Cu [Fm-3m, No. 225], Mn_Cu + H_i defect complex, separated by 4.01 Å, 1 host atom adjacent to both, 6 Cu around H, 108-site supercell / PBEsol on rescaled r2SCAN geometries (remark: not checked against measurements) / Eb (positive if bound): 0.016 eV